Compound, Space group, Case, Functional, Result
w-boron nitride (11-20) surface, -, slab thickness = 8.9 Å, PBE, ionization potential 6.63 eV
monoclinic Ge5Si, Cm, "Ge_i⁰ defect, 30-atom supercell at +1% equibiaxial strain parallel to (001), Si-rich growth conditions", PET-OMAD-S (machine-learned potential), defect formation energy 2.90 eV
cubic LuAu2In, Fm-3m, "Ag_Au defect, 1-in-16 replacement", r2SCAN, substitution energy 0.64 eV
Al2GaP2As, Imm2, "(010) surface, 11.7 Å film", PBEsol+D3(BJ), electron affinity 4.37 eV